DFT results

Li3NiAl2O6 [#2] was studied in r²SCAN+U, where its d_NN(Al–O) equals 1.88 Å, its d_NN(Ni–O) equals 1.89 Å and its d_NN(Li–O) equals 2.04 Å.
Within r2SCAN, Hf6CuAl2 [#189] is found to have a mean atoms-in-molecules (AIM) charge on Hf of 0.75 e, a mean atoms-in-molecules (AIM) charge on Cu of -1.90 e and a mean atoms-in-molecules (AIM) charge on Al of -1.30 e.